Simulation summary

Crystal & Space group & Case & Theory & Result \\
\hline
Ge$_3$Si$_5$Sn$_2$ & Cm & -0.75% strain applied along the [001] axis & r2SCAN meta-GGA & longest distance from Sn to its first shell of neighbours 2.636 Å; mean transverse strain 0.129 % \\
PtS$_2$SnTe$_2$ & Imm2 & +1% strain applied along the [010] axis & r2SCAN meta-GGA & longest distance from Sn to its first shell of neighbours 2.926 Å; mean transverse strain -0.243 % \\
Hf$_4$N$_8$SnZr & Amm2 & -1.2% strain applied along the [010] axis & r2SCAN meta-GGA & longest distance from Sn to its first shell of neighbours 2.352 Å; mean transverse strain 0.197 % \\
AuCuPd$_4$Sn$_2$ & Pmmm & biaxially strained by -4.5% in the (001) plane & r2SCAN meta-GGA & longest distance from Sn to its first shell of neighbours 3.021 Å; strain normal to the (001) plane 6.414 % \\
Co$_4$La$_3$LuSn$_2$ & Amm2 & under 3 GPa pressure & DFT (PBEsol) & longest distance from Sn to its first shell of neighbours 3.315 Å; change in volume -3.389 % \\
O$_3$SnSr & Imma & +1.2% strain applied along the [010] axis & HSE06 hybrid DFT & longest distance from Sn to its first shell of neighbours 2.078 Å; mean transverse strain -0.278 % \\
Co$_3$Cu$_3$Sn$_2$ & Pmmm & -1% strain applied along the [010] axis & DFT (PBEsol) & longest distance from Sn to its first shell of neighbours 2.657 Å; mean transverse strain 0.365 % \\
Sn3Si6C & Imm2 & +1% biaxial strain in the (001) plane & r2SCAN meta-GGA & longest distance from Sn to its first shell of neighbours 2.570 Å; strain normal to the (001) plane -0.800 % \\
Ca3SnF2 & Cmcm & at 2 GPa & HSE06 hybrid DFT & longest distance from Sn to its first shell of neighbours 3.471 Å; change in volume -4.136 % \\
Pb3SnS4 & Pmm2 & - & rev-vdW-DF2 & longest distance from Sn to its first shell of neighbours 3.238 Å \\
O$_2$SnZn & P2$_1$/m & under 5 GPa pressure & r2SCAN+D3(BJ) & longest distance from Sn to its first shell of neighbours 2.247 Å; change in volume -7.189 % \\
CsRb3Cu2Sn2 & Pm & +0.5% biaxial strain in the (010) plane & DFT (PBEsol) & longest distance from Sn to its first shell of neighbours 2.497 Å; strain normal to the (010) plane -0.255 % \\